Calculated properties

1. rhombohedral AsBrCaYb (space group R3m, no. 160): r²SCAN+rVV10 ε″ (interband, 0.5 eV) 8.2, ε″ (interband, 0.75 eV) 5.4, ε″ (interband, 1 eV) 4.6, ε″ (interband, 1.25 eV) 2.7, ε″ (interband, 1.5 eV) 1.9, ε″ (interband, 2 eV) 1.4
2. HfTi2Ni2Pd2As4 (space group Pm): r²SCAN E_form -0.8 eV per atom
3. tetragonal H₁₀K₄Mg₃ (space group I4/mmm, no. 139): r²SCAN energy above the hull (EAH) 0.0 meV/atom, cohesive energy (E_coh) 2.23 eV per atom, calculated density 1.69 g/cc
4. rhombohedral Hf₂InN (space group R3̄m, no. 166): r²SCAN L* (CIELAB colour) 79, CIELAB red-green coordinate a* -1, b* value 3, chroma in the CIE L*a*b* colour space 3
5. Au6In (space group P4/mmm): r²SCAN bare intraband plasma frequency ħω_p 6.41 eV, minimum unscreened ħω_p over polarizations 6.28 eV, Q_LSP (−ε′/ε″) at 633 nm 2.5, total solar absorptance of an opaque surface 23 %, daylight transmittance of a 10 nm film 43 %, spectral extent of optical hyperbolicity 0.00 eV
6. monoclinic Bi₂NiO₆Zr (space group P2₁/c, no. 14): r²SCAN+U C44 80.3 GPa, C55 72.8 GPa, C66 55.0 GPa, C15 3.3 GPa, C25 3.8 GPa, C35 -1.9 GPa
7. BaNi2Bi2 (space group I4/mmm): r²SCAN electron occupation of the 6p subshell per bismuth atom 3.9, Bi 6p-band center vs. EF (occupied states) -3.17 eV
8. triclinic BrDyMoO₄ (space group P1̄, no. 2): r²SCAN C45 2.5 GPa, C46 4.5 GPa, C56 2.0 GPa
9. triclinic C₇H₁₂O₁₀PbS (space group P1̄, no. 2): r²SCAN+rVV10 nearest-neighbour H–O distance 0.97 Å, nearest-neighbour H–C distance 1.08 Å, nearest-neighbour C–O distance 1.27 Å, minimum C–C interatomic distance 1.38 Å, nearest-neighbour O–S distance 1.46 Å, nearest-neighbour Pb–O distance 2.49 Å
10. orthorhombic HIPt (space group Ama2, no. 40): r²SCAN shifted to the HSE06 gap + spin-orbit coupling static refractive index n(0) 2.86, optical dielectric constant 8.19, real part of the complex refractive index at 589 nm 3.61, long-wavelength birefringence 1.135, double refraction for 589 nm light 2.188, lowest photon energy with direct absorption coefficient α_dir ≥ 1 μm⁻¹ 2.08 eV
11. cubic AlCoFeTi (space group F4̄3m, no. 216): HSE06 computed smallest direct gap 1.45 eV, computed band-gap energy (incl. SOC) 1.44 eV
12. Cs3ErY2Te6 (space group C2/m): HSE06 (remark: 4f levels left out) computed smallest direct gap 2.59 eV, computed band-gap energy (incl. SOC) 1.64 eV, computed minimum direct band gap with spin-orbit coupling 2.46 eV
13. CaY2Se3 (space group Immm): r²SCAN ωp 4.76 eV, root-mean-square Fermi velocity 7.49 ×10⁵ m/s, λ × ρ0 16.8 ×10⁻¹⁶ Ω m², ωp,min 3.88 eV, maximum plasma energy ħω_p 5.25 eV, ρ × λ (best axis) 14.8 ×10⁻¹⁶ Ω m²
14. monoclinic BaNaO₃Tl (space group C2/c, no. 15): r²SCAN electric field gradient Vzz at Na 0.93 ×10²¹ V/m², asymmetry parameter of the electric field gradient at Na 0.47, modulus of the sodium nuclear quadrupole coupling e²Qq/h 2.34 MHz, highest NQR transition frequency for Na 1.21 MHz, electric field gradient Vzz at Tl 20.3 ×10²¹ V/m², asymmetry parameter of the electric field gradient at Tl 0.95
15. rhombohedral MgNbNi₂Sn₂ (space group R3m, no. 160): r²SCAN avg. Bader vol. (Mg) 6.1 Å3, avg. Bader vol. (Nb) 16.0 Å3, avg. Bader vol. (Ni) 18.0 Å3, avg. Bader vol. (Sn) 25.3 Å3
16. monoclinic AuPd₄Sn (space group C2/m, no. 12): r²SCAN bulk modulus B0 166 GPa
17. Sr2CaMoN4 (space group Pmn21): r²SCAN conduction-band density-of-states effective mass 3.5 m_0, effective DOS Nc (T = 300 K) 1.6e+20 cm^-3, E_CB2 − E_CB1 0.10 eV, hole eff. mass 2.0 m_0, hole density-of-states effective mass 2.0 m_0, effective valence band density of states (300 K) 6.9e+19 cm^-3
18. Nb2V5W2 (space group P-1): r²SCAN average partial charge on niobium by Bader partitioning -0.01 e, average partial charge on vanadium by Bader partitioning 0.32 e, average partial charge on tungsten by Bader partitioning -0.80 e
19. orthorhombic Ca₂Cu₉Zn₃ (space group C222, no. 21): r²SCAN ε″ (interband, 3 eV) 7.8, ε″ (interband, 5 eV) 4.8
20. tetragonal GaGeSn₂ (space group I4̄2d, no. 122): r²SCAN ε″ (interband, 3 eV) 13, ε″ (interband, 5 eV) 8.8
21. hexagonal BiGa₃ (space group P6₃/mmc, no. 194): r²SCAN electric field gradient Vzz at Ga -5.84 ×10²¹ V/m², asymmetry parameter of the electric field gradient at Ga 0.38, modulus of the gallium nuclear quadrupole coupling e²Qq/h 24.2 MHz, highest NQR transition frequency for Ga 12.4 MHz, electric field gradient Vzz at Bi -6.13 ×10²¹ V/m², asymmetry parameter of the electric field gradient at Bi 0.00
22. monoclinic HfMnNa₂S₄ (space group P2/m, no. 10): r²SCAN absolute local spin moment on Mn including SOC 4.36 Bohr magnetons
23. hexagonal C₂SbSiZr₄ (space group P6̄m2, no. 187): r²SCAN modulus of the antimony nuclear quadrupole coupling e²Qq/h 310 MHz, highest NQR transition frequency for Sb 93.0 MHz
24. monoclinic Au₂Bi₃Sr (space group C2/m, no. 12): r²SCAN+rVV10 mean atomic volume 28 Å3/atom